formula & symmetry & system & functional & remark & result \\
\hline
rhombohedral LiFeC$_{2}$O$_{6}$ & R$\bar{3}$ & - & DFT-r2SCAN & not the ground state & atomic volume 9.2 Å³/atom \\
parawollastonite-type cadmium metasilicate & - & under uniaxial strain of +2% in the [010] direction & mTASK & - & electron band mass 0.42 m_0 \\
orthorhombic Fe$_{7}$Ni & Cmmm & under biaxial strain of +2.4% in the (001) plane & DFT-PBEsol & - & atomic volume 11.1 Å³/atom \\
orthorhombic Pb$_{2}$Mg$_{6}$Se$_{4}$Te$_{3}$S & Fmm2 & -3% equibiaxial strain in (001), other strain components zero & PBEsol+D3(BJ) & - & calculated bandgap energy 1.15 eV \\
FeSi-type cobalt monosilicide & - & under biaxial strain of -1.5% in the (110) plane & N12 & - & elastic strain energy 6.647 meV/atom; mean in-plane stress σ$_{∥}$ (positive = tensile) -6.498 GPa \\
Pb2BeSTe2 & I4/mmm & - & DFT-r2SCAN & - & orientationally averaged effective hole mass (harmonic average) 0.523 m_0 \\
triclinic CH$_{3}$N$_{3}$O$_{2}$Se & P$\bar{1}$ & - & rVV10 & - & electron band mass 2.69 m_0 \\
orthorhombic K$_{3}$SbO$_{4}$ & Imm2 & - & HLE16 & - & orientationally averaged effective hole mass (harmonic average) 4.846 m_0 \\
monoclinic InAl$_{7}$As$_{7}$P & Cm & at 4 GPa & DFT-PBEsol & - & calculated bandgap energy 1.14 eV \\
orthorhombic CSe$_{2}$ (carbon diselenide) & Cmce & at 3 GPa & DD-r2SCANH & - & calculated bandgap energy 2.18 eV \\
trigonal Y$_{6}$O$_{6}$TeS$_{2}$ & P$\bar{3}$1m & - & PBEsol+SOC & - & orientationally averaged effective hole mass (harmonic average) 0.625 m_0 \\
orthorhombic VRh & Cmmm & - & DFT-PBEsol & - & calculated bandgap energy 0.00 eV \\
Ge4SeTe3 & Pm & - & evGW0@r2SCAN & - & calculated bandgap energy 0.40 eV \\
rhombohedral Hg$_{5}$Se$_{4}$Te & R3m & under biaxial strain of +1.5% in the (0001) plane & AM05 & - & atomic volume 31.8 Å³/atom \\
tetragonal MnRh$_{2}$In & P4/mmm & under biaxial strain of -2% in the (001) plane & DFT-PBEsol & - & mean density of states in a window of roughly ±0.2 eV centred on E$_{F}$ 0.612 states/eV per atom; mean carrier speed at the Fermi energy 2.697 10⁵ m/s; spin polarization near the Fermi level 70.49 %; highest spin moment of any atom 3.490 μB; elastic strain energy 8.507 meV/atom; mean in-plane stress σ$_{∥}$ (positive = tensile) -4.197 GPa \\
tetragonal MnPd & P4/mmm & at 3 GPa & WC & not the ground state; doubtful: the average over energy may be far from the value at the Fermi level itself, and can even change the other way & mean density of states in a window of roughly ±0.2 eV centred on E$_{F}$ 0.442 states/eV per atom \\